{"compound": "ZnAuLa2", "space_group": "Fm-3m, cubic", "method": "r²SCAN", "real dielectric function ε_1(633 nm)": -4.0, "imaginary part of the relative permittivity at 633 nm": 18}
{"compound": "Be2PbTl2F8", "space_group": "R-3m, rhombohedral", "method": "r2SCAN+rVV10 shifted to the HSE06 gap", "energy at which direct absorption first reaches 1 per micrometre [eV]": 5.90, "calculated optical absorption onset relative to E_g [eV]": 0.24, "energy at which direct absorption first reaches 10 per micrometre [eV]": 5.91, "direct optical absorption coefficient α at λ = 589 nm [per μm]": 0.00, "η_max of an ideal 0.5 μm thick solar cell (direct transitions only) [%]": 0.0}